GGA-PBE run on TaSe2 (C2/m) finished: density of states within about 0.2 eV of the Fermi level = 0.415 states/eV per atom
GGA-PBEsol run on YB2, (11-20) surface slab, ~12 Å thick finished: density of states within about 0.2 eV of the Fermi level = 0.372 states/eV per atom
GGA-PBEsol run on LiNiCdIn (F-43m), (110) face, slab thickness = 6.8 Å finished: density of states within about 0.2 eV of the Fermi level = 0.503 states/eV per atom
GGA-PBE run on CaNiGeH (P4/nmm), (100) face, slab thickness = 5.9 Å finished: density of states within about 0.2 eV of the Fermi level = 0.220 states/eV per atom